DFT results

NaMg2AlSeS3 [Cm] | MACE-MPA-0 (machine-learned potential) | bulk modulus K: 44 GPa
SrFeCr2O8 [P-3], F substituting for O (1-fold site), 1 in 24 | PBEsol (remark: doubtful) | substitutional energy: -0.8 eV
ScTiP [P4/nmm] | PBEsol | bulk modulus K: 130 GPa
ZrTi4 [I4/m], (110) surface, 13.9 Å film | r²SCAN | γ_surf: 2.0 J/m²
Co2N [Pnnm] | MACE-MPA-0 (machine-learned potential) | formation energy from the elements: 0.0 eV atom⁻¹
Y-Pd-Zn compound Y3Pd2Zn [P-3m1], (10-10) face, thickness t = 12.8 Å | HSE06 | computed bandgap: 0.0 eV
HgSbTeI (010) [Cm], thickness t = 4.2 Å | HSE06 | computed bandgap: 2.3 eV
Y-Zr-Al compound YZr3Al8 [P3m1], Ti at the Zr position (Ti_Zr) (next to 12 Al, 3 Y and 1 Zr), x_Ti = 11.1% | r²SCAN | density of electronic states g(E) within roughly 0.4 eV on either side of the Fermi level: 0.400 states/eV per atom
Ga5N2P2As (100) [Imm2], thickness t = 5.5 Å | HSE06 | electron affinity: 4.3 eV
PtPd3Au2 [P4/mmm] | r²SCAN | density of electronic states g(E) within roughly 0.4 eV on either side of the Fermi level: 1.045 states/eV per atom
cadmium mercury sulfide (Cd2HgS3) [P6_3mc], neutral Cd vacancy (V_Cd) (site 2 of 2), 36 atoms/cell | r²SCAN (remark: doubtful: the moment doesn't fit the electron count, so bands are partly filled on this k-mesh) | computed largest gap near EF: 0.726 eV | computed energy separation between the highest filled and lowest empty states: 0.000 eV
Mg-Zn-Al compound Mg5Zn4Al4 [I4/m], (101) face, thickness t = 3.8 Å | PBEsol+D3(BJ) (remark: doubtful: it includes the strain energy of another functional's geometry) | γ_surf: 1.3 J/m²
Ti-V-Sn compound TiV5Sn2 [P-4m2], Ge at the Sn position (Ge_Sn), 1 of 8 replaced | r²SCAN | substitutional energy: -1.0 eV
Ca-Pd-Bi compound Ca2Pd3Bi [R-3m] | r²SCAN | density of electronic states g(E) within roughly 0.4 eV on either side of the Fermi level: 0.440 states/eV per atom
olivine manganese(III) orthophosphate, Ti at the Mn position (Ti_Mn), x_Ti = 12.5% | PBEsol+DMFT (remark: not the ground state) | maximum long-time d-shell magnetic moment in the paramagnetic phase: 4.763 μB | largest unscreened (instantaneous) d-shell local moment: 4.786 μB
La-Sc-Al compound LaScAl4 [F-43m] | WC (remark: doubtful: it includes the strain energy of another functional's geometry) | formation energy from the elements: -0.4 eV atom⁻¹
lanthanum yttrium phosphide (LaYP2) [R-3m], neutral La vacancy (V_La), 28 atoms/cell | SG4 | density of electronic states g(E) within roughly 0.4 eV on either side of the Fermi level: 0.439 states/eV per atom
NbV3Te8 [R-3m], sheet, 2 layers | HSE06+D3(BJ) | density of electronic states g(E) within roughly 0.2 eV on either side of the Fermi level: 0.252 states/eV per atom | spin polarisation near the Fermi level: 21.14 % | max. atomic spin moment ms: 2.102 μB
ZrSn2Se6 [P-31m], sheet, 1 layer | SevenNet-l3i5 (machine-learned potential) (remark: doubtful: it includes the strain energy of another functional's geometry) | formation energy from the elements: -0.7 eV atom⁻¹
Ca2Sb2O7 (calcium pyroantimonate) [Imma], Sn at the Sb position (Sn_Sb) (site 1 of 2), 1 of 8 replaced | r²SCAN | lattice parameter along the a axis: 7.333 Å | unit-cell edge length b: 10.27 Å | lattice parameter c: 7.465 Å | average of the 6 shortest interatomic distances from the doping site: 2.060 Å | relative change in volume per atom: 0.503 %
Ga6AlAs5Sb2 [P1], Te at the Sb position (Te_Sb) (next to 3 Al and 1 Ga), 1 of 6 replaced | PET-OMAD-S (machine-learned potential) | substitutional energy: -0.4 eV
Hf3TiSe4Te4 [P3m1], neutral Te vacancy (V_Te) (site 1 of 4), 36 atoms/cell | r2SCAN+D3(BJ) | density of electronic states g(E) within roughly 0.4 eV on either side of the Fermi level: 0.367 states/eV per atom
cesium sodium manganese hydride (Cs2NaMnH6) [P-3m1], neutral Cs self-interstitial (Cs_i), 60 atoms/cell | MGGAC (remark: doubtful: the moment doesn't fit the electron count, so bands are partly filled on this k-mesh) | total magnetization of the cell: 14.73 μB | max. atomic spin moment ms: 3.829 μB
Pd-Ni-Sn compound Pd2NiSn4 [R-3m], (10-11) face, thickness t = 7.2 Å | PBEsol | γ_surf: 0.9 J/m²
KNbP2O8 [C2/c], Ge at the P position (Ge_P), 1 of 8 replaced | PBEsol | total magnetization of the cell: 1 μB | max. atomic spin moment ms: 0.517 μB
Ca3V2O8 [C2/m], Ge substituting for V, 1 in 8 | PBEsol | total magnetization of the cell: 0.999 μB | max. atomic spin moment ms: 0.326 μB
Mg-Pd compound Mg3Pd [P6_3/mmc], (11-20) face, thickness t = 11.5 Å | r²SCAN | average distance from each atom to its closest neighbor: 2.660 Å | film thickness (nucleus to nucleus): 9.468 Å | shortest interatomic distance d_min: 2.513 Å
La-Ta-Ru compound LaTa2Ru3 [P4/mmm] | rev-vdW-DF2 | density of electronic states g(E) within roughly 0.4 eV on either side of the Fermi level: 0.608 states/eV per atom
Ca3Y3P3TeS2 [Cm] | PBEsol | formation energy from the elements: -1.7 eV atom⁻¹
Ta7Nb7V7C12P2 [R3], dopants on mutually distant sites | PBEsol | density of electronic states g(E) within roughly 0.4 eV on either side of the Fermi level: 0.489 states/eV per atom
Zr5TaZn4 [P4/mmm], (110) surface, 7.1 Å film | BEEF-vdW (remark: doubtful: it includes the strain energy of another functional's geometry) | γ_surf: 1.7 J/m²
ordered Mg0.8Zn0.2Cu (110) [P4/mmm], thickness t = 8.7 Å | r²SCAN | work function φ: 3.9 eV